TaNbVWTe8 (space group Cm); rVV10; magnetic moment: 0.14 μB per atom
tetragonal Sr₂CoOsO₆(100) surface, d_slab = 5.5 Å; HSE06 (remark: doubtful: the cells may be in different spin or electronic states, so their differences needn't come from the stated change); magnetic moment: 0.30 μB per atom
Mn₄Pd₈MgInBi₂ (space group C2/m, No. 12); PBEsol; magnetic moment: 1.09 μB per atom
FeCo3Ga2 (space group P4/mmm); PBEsol+SOC; magnetic moment: 0.87 μB per atom
IrCoCuAl(110) surface (space group F4̄3m, No. 216), d_slab = 4.1 Å; HSE06; magnetic moment: 0.52 μB per atom
MnFe₂Co(110) surface (space group Pmm2, No. 25), d_slab = 10.2 Å; HSE06; magnetic moment: 2.90 μB per atom
CeTiGe (space group I4/mmm); r2SCAN; magnetic moment: 0.88 μB per atom
VSnS4 (space group Imma); r2SCAN+rVV10; magnetic moment: 0.18 μB per atom